Calculated properties

3C-silicon carbide in F-43m, cobalt substitutional on silicon, 3C polytype, charge -1, spin 2, about D2d symmetry, nucleus: C with 4 Si at 1.88 to 1.90 Å, 4.76 Å from the atom with the most spin, mean of 4 alike by PBEsol on HSE06 geometries (remark: not a gapped ground state in this method) → isotropic HFCC for ¹³C 4.08 MHz, dipolar ¹³C hyperfine coupling constant T (A∥ = a_iso + 2T) 0.65 MHz, local spin population from Voronoi analysis 0.022 electrons